First-principles data

With DFT (LDA), we obtain for tetragonal Mg5N2Sb2Sr [I4/mmm, No. 139] an elastic Debye temperature of 461.2 K.
With DFT (PBEsol), we obtain for rhombohedral BiInO6SbSc [R3, No. 146] (P = 4 GPa) (remark: without LO-TO splitting) a top optical phonon of 658 cm⁻¹.
Calculations on triclinic AuIn3O6 [P-1, No. 2] with SOGGA11 yield a hole mass (harmonic mean over directions) of 1.261 m_e.
Calculations on orthorhombic NbO6Rb2Ta [Imm2, No. 44] with DFT (PBEsol) yield a bulk modulus of 124 GPa.
With DFT (r2SCAN), we obtain for monoclinic Pd2Sc2Zn [C2/m, No. 12] a volume of 18.0 Å³ per atom.
With DFT (r2SCAN), we obtain for AgNi5 [Pmmm] a net moment of 0.58 μB per atom.
Calculations on rhombohedral InS2Y [R-3m, No. 166] (in the unit cell of ScInS2) with HSE03 yield a theoretical band gap of 1.06 eV.
With EAM (force field), we obtain for Pt5Pd3 [R-3m] a lowest optical phonon at the zone centre (negative if imaginary) of 74.68 cm⁻¹.
Calculations on orthorhombic Cd2O4Zr [Pbam, No. 55] with DFT (PBEsol) yield a lowest optical phonon at the zone centre (negative if imaginary) of 59.64 cm⁻¹, a mean electronic relative permittivity of 5.431 and a long-wavelength refractive index (mean over directions) of 2.330.
With mBEEF, we obtain for δ-Al3Ni2 (uniaxially strained by -2% along [11-20]) a volume of 13.2 Å³ per atom.
Calculations on trigonal Al2Co2Si [P-3m1, No. 164] with DFT (r2SCAN) yield a lattice constant a of 3.861 Å, a lattice constant c of 4.906 Å, a density of 5.242 g/cm³, a mean distance to the nearest neighbour of 2.367 Å, a shortest distance from Al to its first shell of neighbours of 2.422 Å and a longest distance from Al to its first shell of neighbours of 2.831 Å.
Calculations on cubic Co2Si [Fm-3m, No. 225] (-2% (001) biaxial strain) with r2SCAN+rVV10 yield a density of states within about 0.2 eV of the Fermi level of 1.178 states/eV per atom, a mean Fermi velocity of 3.323 10⁵ m/s, a spin polarisation near the Fermi level of -55.35 %, a largest spin moment on one atom of 0.447 μB, an energy relative to the unstrained cell of 8.372 meV/atom and a mean in-plane stress, positive in tension of -5.976 GPa.
Calculations on tetragonal GaNbO4 [I-4, No. 82] with DFT (r2SCAN) (remark: doubtful) yield a hole mass (harmonic mean over directions) of 3.853 m_e.
Calculations on zinc-blende CdSe [F-43m] with PET-MAD-S 1.6 (machine-learned potential) yield a mean lattice thermal conductivity at 300 K of 10.29 W/(m K) and a mean lattice thermal conductivity at 300 K with a single isotope of each element of 10.67 W/(m K). Experiment gives CdSe (wurtzite, P63mc) a thermal conductivity of 6.2 W/(m K) (single crystal).
With DFT (PBEsol), we obtain for trigonal Ag2CaP2Sr [P-3m1, No. 164] a lowest optical phonon at the zone centre (negative if imaginary) of 69.60 cm⁻¹, a mean lattice thermal conductivity at 300 K of 3.062 W/(m K), a lattice thermal conductivity across the c axis at 300 K of 3.544 W/(m K), a lattice thermal conductivity along the c axis at 300 K of 2.100 W/(m K) and a mean lattice thermal conductivity at 300 K with a single isotope of each element of 3.082 W/(m K).
With DFT (PBEsol), we obtain for orthorhombic O6Pt3Sr [Cmmm, No. 65] a bulk modulus of 198 GPa.